Ca3P2 in Ia-3, Na on Ca's site by the study of a defect (r2SCAN, against HSE06's band edges, with one trapped carrier's self-interaction removed) -> mid-gap defect formation energy in the most favourable chemical-potential limit 1.25 eV
TcIn30TlO32 in #99 by r2SCAN meta-GGA -> crystal density 6.03 g/cm3, E_hull (compound itself excluded from the hull) 56 meV atom⁻¹, cohesive energy E_c 4.17 eV per atom